First-principles data

Within optB86b-vdW, a 5-layer stack of WSe2 in AbA BaB CbC BcB CbC stacking (registry given bottom first, anions in caps) (remark: not checked against measurements) is found to have an interlayer spacing between layers 1 and 2 from the bottom (nearest atomic planes) of 3.188 Å, an interlayer spacing between layers 2 and 3 from the bottom (nearest atomic planes) of 3.199 Å, an interlayer spacing between layers 3 and 4 from the bottom (nearest atomic planes) of 3.190 Å and an interlayer spacing between layers 4 and 5 from the bottom (nearest atomic planes) of 3.189 Å.
Within rev-vdW-DF2, a 5-layer-thick WS<sub>2</sub> nanosheet stacked in the order AbA, CaC, AbA, CaC, AbA (registry given bottom first, anions in caps) (remark: not checked against measurements) is found to have an interlayer spacing between layers 1 and 2 from the bottom (nearest atomic planes) of 3.052 Å, an interlayer spacing between layers 2 and 3 from the bottom (nearest atomic planes) of 3.050 Å, an interlayer spacing between layers 3 and 4 from the bottom (nearest atomic planes) of 3.050 Å and an interlayer spacing between layers 4 and 5 from the bottom (nearest atomic planes) of 3.052 Å.
a van der Waals stack of 4 MoS<sub>2</sub> monolayers in the sequence AbA–BaB–AbA–BaB (registry given bottom first, anions in caps) was studied in DFT-LDA (remark: not checked against measurements), where its interlayer spacing between layers 1 and 2 from the bottom (nearest atomic planes) equals 2.926 Å, its interlayer spacing between layers 2 and 3 from the bottom (nearest atomic planes) equals 2.931 Å and its interlayer spacing between layers 3 and 4 from the bottom (nearest atomic planes) equals 2.926 Å.
a 4-layer stack of MoSe2 in AbA CaC AcA CbC stacking (sites lettered from the bottom, anions in capitals) was studied in optB86b-vdW (remark: not checked against measurements), where its interlayer spacing between layers 1 and 2 from the bottom (nearest atomic planes) equals 3.168 Å, its interlayer spacing between layers 2 and 3 from the bottom (nearest atomic planes) equals 3.175 Å and its interlayer spacing between layers 3 and 4 from the bottom (nearest atomic planes) equals 3.168 Å.
Within r2SCAN+rVV10, a 5-layer stack of H-MoTe2 in AbA BcB AbA BcB AbA stacking (registry given bottom first, anions in caps) is found to have an interlayer spacing between layers 1 and 2 from the bottom (nearest atomic planes) of 3.568 Å, an interlayer spacing between layers 2 and 3 from the bottom (nearest atomic planes) of 3.562 Å, an interlayer spacing between layers 3 and 4 from the bottom (nearest atomic planes) of 3.562 Å and an interlayer spacing between layers 4 and 5 from the bottom (nearest atomic planes) of 3.568 Å.
a 6-layer stack of BN in Ab Bc Ab Bc Ab Bc stacking (registry given bottom first, anions in caps) was studied in optB86b-vdW (remark: not checked against measurements), where its interlayer spacing between layers 1 and 2 from the bottom (nearest atomic planes) equals 3.258 Å, its interlayer spacing between layers 2 and 3 from the bottom (nearest atomic planes) equals 3.246 Å, its interlayer spacing between layers 3 and 4 from the bottom (nearest atomic planes) equals 3.245 Å, its interlayer spacing between layers 4 and 5 from the bottom (nearest atomic planes) equals 3.246 Å and its interlayer spacing between layers 5 and 6 from the bottom (nearest atomic planes) equals 3.255 Å.
Within optB86b-vdW, a 4-layer stack of InSe in AbbA BccB CbbC BaaB stacking (registry given bottom first, anions in caps) (remark: not checked against measurements) is found to have an interlayer spacing between layers 1 and 2 from the bottom (nearest atomic planes) of 3.009 Å, an interlayer spacing between layers 2 and 3 from the bottom (nearest atomic planes) of 3.073 Å and an interlayer spacing between layers 3 and 4 from the bottom (nearest atomic planes) of 3.011 Å.
Within optB86b-vdW, a WS<sub>2</sub>/MoS<sub>2</sub>/WS<sub>2</sub> van der Waals heterostructure with the bottom-to-top stacking sequence AbA/BcB/CbC (stacking order: bottom → top, anions: uppercase, in-plane lattices: strained to match) (remark: not checked against measurements) is found to have an interlayer spacing between layers 1 and 2 from the bottom (nearest atomic planes) of 3.049 Å and an interlayer spacing between layers 2 and 3 from the bottom (nearest atomic planes) of 3.067 Å.
Within r2SCAN+rVV10, a stack of MoSe2, MoSe2 and WSe2 (bottom to top) in AbA BcB AbA stacking (stacking order: bottom → top, anions: uppercase, in-plane lattices: strained to match) (remark: not checked against measurements) is found to have an interlayer spacing between layers 1 and 2 from the bottom (nearest atomic planes) of 3.248 Å and an interlayer spacing between layers 2 and 3 from the bottom (nearest atomic planes) of 3.258 Å.